Calculated properties

Q: What does r2SCAN+rVV10 give for CaEuBr4 [P2/m, #10]?
A: The conduction-band effective mass is 0.81 m0.

Q: What does r²SCAN give for Na2Pd3S4 [Fddd, #70]?
A: The conduction-band effective mass is 0.94 m0.